{"formula": "ZnSe", "case": "(11-20) film, about 8 Å thick", "xc": "DFT-HSE06", "computed Eg^dir [eV]": 3.099}